SbGaNP in Pm; PBE+D3(BJ); density of states within about 0.2 eV of the Fermi level: 0.110 states/eV per atom
KScSn2O6 in Amm2, at 16 GPa; GLLB-SC; computed band gap: 4.8 eV